Simulation summary

We ran HSE06 on a (100)-oriented YCuOSe surface [No. 129] (3.8 Å thick) and found that its electron affinity χ is 2.73 eV.

We ran r2SCAN+SOC on a (0001)-oriented Ba3RuN3 surface [No. 176] (10.9 Å thick) and found that its electron affinity χ is 2.26 eV.

We ran HISS on the (10-10) surface of CaSb [P63/mmc] (16.4 Å film) and found that its electron affinity χ is 3.04 eV.

We ran r2SCAN+D3(BJ)-ATM on a (010)-oriented ordered Rb0.5K0.5C surface [No. 62] (5.7 Å thick) and found that its electron affinity χ is 0.47 eV.

When a (10-10)-oriented K2HfH6 surface [No. 189] (21.7 Å thick) is calculated with WC, the electron affinity χ is 0.72 eV.

We ran HSE06 on a (110)-oriented half-Heusler LuPtSb surface (11.4 Å thick) and found that its electron affinity χ is 3.64 eV.

We ran HSE06 on a (100)-oriented MgCd2Hg2S5 surface [No. 44] (8.2 Å thick) and found that its electron affinity χ is 4.23 eV.

We ran r2SCAN+D3(BJ) on a (101)-oriented LaZnPO surface [No. 129] (10.9 Å thick) and found that its electron affinity χ is 1.56 eV.